DD-RSH-CAM run on Cu2O (dicopper oxide) [Pn-3m, cubic], arsenic dopant on an oxygen site (remark: this charge state isn't settled) finished: r_min(As–Cu), charge state q = 0 = 2.22 Å, Δr(As) from the lattice site, q = 0 = 0.35 Å, r_min(As–Cu), charge state q = -1 = 2.22 Å, Δr(As) from the lattice site, q = -1 = 0.19 Å